DFT results

- wurtzite-structured Al₀.₇₅Y₀.₂₅N(0001) thin film with zirconium-terminated ZrB₂(0001) top and bottom electrodes shorted together, monodomain layer 8 cation planes thick, lower-fraction cation ordered into zigzag chains, abrupt junctions, ZrB₂ (AlB₂ prototype) strained to be commensurate with the layer: r²SCAN+rVV10 (remark: not checked against measurements) second in-plane principal strain ε2 of the electrode lattice-matched to the film (tension positive) 1.6 %, electrode ε1 (higher principal value, matched to film, tensile +) 5.6 %
- short-circuited metal-insulator-metal stack (metal: V(110), insulator: wurtzite Al₀.₇₅Sc₀.₂₅N(0001)), 8 ML (cation planes), zigzag-chain ordering of the minority cation, bcc V coherently strained to the film, one domain: r²SCAN+rVV10 (remark: not checked against measurements) second in-plane principal strain ε2 of the electrode lattice-matched to the film (tension positive) -1.3 %, electrode ε1 (higher principal value, matched to film, tensile +) 5.3 %
- FE PbZr₀.₅Ti₀.₅O₃ (tetragonal, P4mm, (001) orientation) between the Co-terminated faces of two CoAl(001) electrodes shorted together, 16 cation planes thick, ending in (Zr,Ti)O2 below and PbO above, ordered alloy, CsCl-type CoAl strained to fit the film, abrupt single-domain model: r²SCAN+rVV10 (remark: not checked against measurements) second in-plane principal strain ε2 of the electrode lattice-matched to the film (tension positive) 0.1 %, electrode ε1 (higher principal value, matched to film, tensile +) 0.1 %
- a shorted capacitor of polar (Pca21) Hf0.5Zr0.5O2 (111) between Ru(0001) electrodes, 6 cation planes thick, ordered alloy, hcp Ru strained to fit the film, single domain, polarization counted from cubic fluorite: r²SCAN+rVV10 (remark: not checked against measurements) second in-plane principal strain ε2 of the electrode lattice-matched to the film (tension positive) -0.1 %, electrode ε1 (higher principal value, matched to film, tensile +) 2.6 %